Calculated properties

## PbMgLi2 (Fm-3m)
r²SCAN results
remark: without LO-TO splitting
ω_max(Γ): 322 1/cm